Si0.5Ge0.5(100)-(2×1) with one Cl per dimer atom, etch step (*Ge)(*Si)GeCl2 + Cl(g) → (*Ge)GeCl3 + *Si• (Cl• breaking the Ge-Si back bond, from the Ge side; once the site has reacted with 1 Cl2), at a site where one Ge atom starts bonded to Cl at 2.18, Cl at 2.27, Si at 2.44, Ge at 2.53 Å, 1.22 nm² cell by HSE06-D3(BJ)//r2SCAN+rVV10 (remark: this method missed its lab check on barriers; includes the strain of a crowded layer; one random arrangement of the alloy; semilocal DFT tends to lower or remove radicals' barriers; the path was followed in a higher electronic state; the saddle may be that of another motion; without the halogen atom's spin-orbit coupling) → saddle-point energy relative to the separated reactants -0.01 eV
glassy SiO_x at x = 1.75 (Si40O70 structural model), reaction Si-O + H2 → Si-H + H-O of one molecule with one Si-O bond, single representative bond, d(Si–O) = 1.63 Å, ∠Si–O–Si = 144°, attacked Si bonded to 3 O + 1 Si, leaving O to 2 Si by PBE0-D3(BJ) on r2SCAN+rVV10 geometries (remark: barely checked against measurements; the glass is a bond-switching model; probably about 0.2 eV too low, to judge by coupled cluster on molecules) → transition state energy ETS (referenced to the free gas and pristine glass) 2.83 eV, activation energy relative to the molecule's lowest-energy state next to the bond 3.00 eV
a-As2Se3, reaction As-Se + HF → As-F + H-Se of one molecule with one As-Se bond, a single typical 2.4 Å bond between the attacked As (bound to 3 Se) and the leaving Se (bound to 2 As, bond angle 106°) by rev-vdW-DF2 on r2SCAN+rVV10 geometries (remark: barely checked against measurements; a learned potential made the glass; probably about 0.2 eV too low, to judge by coupled cluster on molecules; the highest of 2 saddles; a higher saddle may lie on the way) → transition state energy ETS (referenced to the free gas and pristine glass) 0.84 eV, activation energy relative to the molecule's lowest-energy state next to the bond 1.10 eV
a-GeO2, reaction Ge-O + NH3 → Ge-NH2 + H-O of one molecule with one Ge-O bond, single 1.75 Å bond picked for low TS energy, attacked Ge 4-fold coordinated by O, leaving O 2-fold coordinated by Ge, bond angle at that O 160° by rev-vdW-DF2 on r2SCAN+rVV10 geometries (remark: barely checked against measurements; a learned potential made the glass; probably about 0.2 eV too low, to judge by coupled cluster on molecules; the product is barely a minimum) → transition state energy ETS (referenced to the free gas and pristine glass) -0.17 eV, activation energy relative to the molecule's lowest-energy state next to the bond 0.92 eV
amorphous hydrogenated silicon with 10 at.% hydrogen content (simulated as H12Si108), reaction Si-Si + HBr → Si-Br + H-Si of one molecule with one Si-Si bond, local geometry of one bond chosen for a low-lying saddle point: length 2.43 Å, target Si attached to 4 Si, departing Si attached to 4 Si at 94°, 104° and 126° relative to the bond by PBE0-D3(BJ) on r2SCAN+rVV10 geometries (remark: barely checked against measurements; a learned potential made the glass; some cells of the glass have a lower form; probably about 0.2 eV too low, to judge by coupled cluster on molecules) → transition state energy ETS (referenced to the free gas and pristine glass) -0.07 eV
(101)-oriented α-cristobalite SiO2 with 4.9 single surface silanol groups per square nanometer, etch step (*NH)SiF(CH3)2 + HF(g) + NH3(g) → *NH2 + NH3(g) + SiF2(CH3)2(g) (HF breaking the last Si-N back bond, with NH3 as the proton's relay), 1.63 nm² slab model by HSE06-D3(BJ)//r2SCAN+rVV10 with a ωB97M-V cluster correction (remark: r2SCAN+rVV10 missed its lab check on barriers; a higher saddle may lie on the way) → saddle-point energy relative to the separated-reactant asymptote -0.88 eV, reverse barrier height measured from the adsorbed product state 0.35 eV
amorphous Si42C10O64 cell representing H-free SiOC with 9 at.% C, reaction Si-O + CH3OH → Si-OCH3 + H-O of one molecule with one Si-O bond, a single typical 1.63 Å bond between the attacked Si (bound to 4 O) and the leaving O (bound to 2 Si, bond angle 134°) by r2SCAN on r2SCAN+rVV10 geometries (remark: barely checked against measurements; the glass is a bond-switching model; probably about 0.2 eV too low, to judge by coupled cluster on molecules) → transition state energy ETS (referenced to the free gas and pristine glass) 1.75 eV, activation energy relative to the molecule's lowest-energy state next to the bond 2.03 eV
amorphous TeO2, reaction Te-O + H2O → Te-OH + H-O of one molecule with one Te-O bond, at one 2.13 Å bond picked as typical, with the attacked Te bonded to 4 O, and the leaving O to 2 Te at an angle of 132° to the bond by PBE0-D3(BJ) on r2SCAN+rVV10 geometries (remark: barely checked against measurements; a learned potential made the glass; probably about 0.2 eV too low, to judge by coupled cluster on molecules) → transition state energy ETS (referenced to the free gas and pristine glass) 1.12 eV
hydrogenated amorphous silicon carbide (SiC:H) with 42% H (modelled as Si40C44H60), reaction Si-H + HBr → Si-Br + H2 of one molecule with one Si-H bond, lowest found in a search over such bonds by rev-vdW-DF2 on r2SCAN+rVV10 geometries (remark: barely checked against measurements; the glass is a bond-switching model; probably about 0.2 eV too low, to judge by coupled cluster on molecules) → transition state energy ETS (referenced to the free gas and pristine glass) 0.39 eV
amorphous Zr2Al2O7, reaction Al-O + H2 → Al-H + H-O of one molecule with one Al-O bond, at one 1.86 Å bond picked for a low transition state, with the attacked Al bonded to 5 O, and the leaving O to 2 Al and 2 Zr at angles of 90°, 132° and 140° to the bond by rev-vdW-DF2 on r2SCAN+rVV10 geometries (remark: barely checked against measurements; a learned potential made the glass; probably about 0.2 eV too low, to judge by coupled cluster on molecules; the search is unsure in glasses with a metal) → transition state energy ETS (referenced to the free gas and pristine glass) 1.31 eV, activation energy relative to the molecule's lowest-energy state next to the bond 0.29 eV
a-GeSe2, reaction Se-Se + HBr → Se-Br + H-Se of one molecule with one Se-Se bond, typical-bond average, N = 3 by rev-vdW-DF2 on r2SCAN+rVV10 geometries (remark: barely checked against measurements; a learned potential made the glass; probably about 0.2 eV too low, to judge by coupled cluster on molecules; many such bonds gave no path; at some sites the attacked bond doesn't fully break; at some sites it includes a lasting rearrangement of the glass) → transition state energy ETS (referenced to the free gas and pristine glass) 0.83 eV
Si(100)(2×1)-F, one F atop each dimer atom, etch step (*Si)SiF3 + Cl(g) → *Si• + SiClF3(g) (Cl• breaking the last Si-Si back bond; once the site has reacted with 2 F2), A = 1.18 nm² per surface cell by HSE06-D3(BJ)//r2SCAN+rVV10 with a ωB97M-V cluster correction (remark: r2SCAN+rVV10 missed its lab check on barriers; a barrierless path may exist; its electronic state is in doubt; semilocal DFT tends to lower or remove radicals' barriers; without the halogen atom's spin-orbit coupling) → saddle-point energy relative to the separated reactants 0.31 eV